First-principles data

ZnInGaO4 (space group R3m), Pt on Zn's site, ordered model, charge +2, 2 unpaired electrons by DFT-r2SCAN → Pt off-site displacement Δr 0.17 angstrom
beta-gallium sesquioxide (space group No. 12), Pt substituting for Ga, q = +1 defect at the Ga(oct) position by DFT-r2SCAN → Pt off-site displacement Δr 0.08 angstrom
diamond cubic Si (space group Fd-3m), Pt on Si's site, neutral by DFT-r2SCAN (remark: rough, as its electronic state depends on the k-points) → Pt off-site displacement Δr 0.18 angstrom